Simulation summary

compound, symmetry, theory, result, experiment
Ba2CrN4Sc, #2, DFT-r2SCAN, mass density 5.15 g/cm^3; signed distance to the hull of all other phases (positive above) 165 meV per atom; cohesive energy of the solid 5.01 eV atom⁻¹; density of states at the Fermi energy 0.11 per eV per atom, -
FeHf2Mn3, #166, DFT-r2SCAN, modulus of rigidity 77 GPa; Young's modulus (Y) 186 GPa, -
B2Ru3Ti, #8, DFT-r2SCAN, mass density 9.05 g/cm^3; signed distance to the hull of all other phases (positive above) -8 meV per atom; cohesive energy of the solid 6.56 eV atom⁻¹; density of states at the Fermi energy 0.26 per eV per atom, -
Nb3Cr2In, P-1, DFT-r2SCAN, magnetization M 0.00 μB per atom, -
Mo2N3Sc(10-11), #194, DFT-r2SCAN, specific surface energy 1.42 J m-2, -
BaCo2O3, #36, r²SCAN+U, magnetization M 0.00 μB per atom, -
Al5Fe2Ge3, #166, DFT-r2SCAN, cell volume per atom 17.0 Å3/atom, -
iron(III) oxide, #36, r²SCAN+U, B_0 58 GPa, "Fe2O3 (hematite, R-3c): bulk modulus = 207 GPa"
Cu4SnTe4, #2, r²SCAN+rVV10, E_f -0.10 eV atom⁻¹, -
Au2CrS4Sc, #15, DFT-r2SCAN, calculated E_gap 1.17 eV, -
Ba2V3(PF6)F18, R3m, DFT-HSE06, E_f -3.10 eV atom⁻¹, -
Ba2NiO6Th, #12, DFT-r2SCAN, magnetization M 0.00 μB per atom, -